First-principles data

We ran r²SCAN on Ta$_{3}$Cr$_{4}$ (space group I4/mmm) (using the Ta$_{3}$Nb$_{4}$ cell parameters) (remark: doubtful) and found that its Hill shear modulus is 30.06 GPa, its E$_{VRH}$ is 55.09 GPa, its elastic tensor component C$_{11}$ is 104.7 GPa, its elastic tensor component C$_{12}$ is 8.49 GPa, its elastic tensor component C$_{13}$ is -7.83 GPa and its elastic tensor component C$_{33}$ is 13.61 GPa.
When PtAl$_{5}$ (space group P$\bar{3}$m1) is calculated with HSE06 (remark: doubtful: it includes the strain energy of another functional's geometry), the formation energy per atom is -0.3 eV atom⁻¹.